First-principles data

Crystal & Space group & expt. & Functional & Theoretical band gap [eV] \\
\hline
Cr3WN4 & P-6m2 & - & r2SCAN meta-GGA & 0.0 \\
GaSe & Iba2 & GaSe (layered): band gap = 2.05 eV & vdW-DF-cx & 1.2 \\